formula	space group	system	functional	remark	result	observed
rock-salt MnO	Fm-3m	-	r2SCAN, averaged at 300 K	-	average hole effective mass 1.43 m₀	-
NbOCl3	P-421m	-	r2SCAN+D4	-	ε_s 6	-
DyAuIn	P-62m	-	r2SCAN meta-GGA	4f moments left out	magnetic moment 0.0 μB per atom	-
TlLaF4	P4/mmm	-	r2SCAN meta-GGA	-	crystal density 6.30 g cm⁻³; E_compound − E_competing phases 40 meV per atom; E_coh 5.18 eV per atom	-
TaNbB2O8	I-4m2	-	r2SCAN meta-GGA	-	hydrostatic piezoelectric strain constant 0.0 pC/N; maximum shear piezoelectric coefficient 0.2 pC/N; largest squared coupling factor of the thickness-shear mode 0.0 %	-
sulvanite (Cu3VS4)	-	-	r2SCAN+rVV10 with independent particles and HSE06's gap, where absorption reaches 1 per μm	by direct transitions alone, 0.52 eV above the indirect gap	photon energy at which the absorption coefficient reaches 1 μm⁻¹ 2.55 eV	-
cubic Y2O3	Ia-3	-	r2SCAN meta-GGA	-	magnetic moment 0.0 μB per atom	-
Li2Sn2S3	R-3m	-	HSE06 hybrid DFT	-	calculated smallest direct band-gap energy E_g,dir 0.99 eV; crystal density 3.92 g cm⁻³; E_compound − E_competing phases 89 meV per atom	-
MgAl2Se4	R-3m	-	r2SCAN, of the electrons alone, at long wavelengths	-	birefringence 0.057; index of refraction 2.290	-
TlOH·H2O	Pc	-	rev-vdW-DF2	-	volume 12 A^3/atom	-
tin monoxide	Iba2	-	optB86b-vdW	-	crystal density 5.64 g cm⁻³; E_compound − E_competing phases 31 meV per atom	SnO (tetragonal, P4/nmm): density = 6.45 g/cm³ (298 K)
Sc3Ga5O12	Ia-3d	-	r2SCAN meta-GGA	-	crystal density 5.26 g cm⁻³; E_compound − E_competing phases 51 meV per atom; E_coh 5.72 eV per atom	-
wurtzite lithium fluoride	-	-	r2SCAN meta-GGA	-	largest squared coupling factor of the longitudinal thickness mode 24.9 %; maximum longitudinal piezoelectric strain coefficient 31.2 pC/N; maximum longitudinal piezoelectric constant e_33 0.98 C/m2; maximum piezoelectric voltage constant g_33 376.6 mV m/N; hydrostatic piezoelectric strain constant 4.7 pC/N; maximum shear piezoelectric coefficient 36.3 pC/N	-
CaZrGeO5	P-1	-	r2SCAN meta-GGA	-	ΔH_f -3.0 eV per atom	-
BiOI	C2/m	gap: HSE06, wavelength: 589, thickness: 500	r2SCAN+D4 with independent particles and HSE06's gap	-	high-frequency dielectric constant ε_∞ in the independent-particle approximation 6.32	-
CsNbO2F2	Amm2	-	r2SCAN+rVV10	-	pressure coefficient of the mean refractive index 13.80 10⁻³ per GPa; maximum stress-optic constant C 106.9 per TPa; max. AOFM for longitudinal acoustic waves 22.41 10⁻¹⁵ s³/kg; max. Brillouin FOM (n⁷p²/ρv) 1056.6 10⁻⁹ m² s/kg	-
hafnium titanate	P2/c	-	r2SCAN meta-GGA	-	volume 11 A^3/atom	-
CsAgF6	R-3m	-	r2SCAN+rVV10	-	volume 17 A^3/atom	-
TiB2O5	Amm2	-	r2SCAN meta-GGA	-	electronic part of the relative permittivity (ε_el) 3.27	-
SrSn5	P6/mmm	-	anisotropic Eliashberg theory in PBEsol	-	anisotropic Eliashberg T_c 4.4 K	-
Li3Sn	R-3m	-	r2SCAN meta-GGA	-	planar-surface α_s 53 %; LSPR quality factor −ε′/ε″ (λ = 555 nm) 0.00; reflectance at 555 nm 29 %; visible light transmittance of a film 10 nm thick 45 %; reflectance difference between polarizations at 555 nm 28 points; ratio of the two largest principal plasma energies (smaller/larger) 1	-
dichlorine monoxide	I41/amd	-	vdW-DF3-opt2	-	magnetic moment 0.0 μB per atom	-
Ba2NF	Pmmn	-	HSE06 hybrid DFT	-	calculated smallest direct band-gap energy E_g,dir 1.40 eV	-
Cs2RbK(O2)2	P-6m2	-	r2SCAN meta-GGA	-	ΔH_f -1.1 eV per atom	-